Computed values

formula; space group; functional; result
monoclinic Mn₄FeGe; C2/m, no. 12; r2SCAN; formation energy from the elements -0.1 eV atom⁻¹
tetragonal LaOs₂Be₂; I4/mmm, no. 139; r2SCAN+rVV10; "ρ_calc 10.71 g/cm3; crystal binding energy relative to isolated atoms 5.85 eV atom⁻¹; density of states at the Fermi level 0.554 per eV per atom"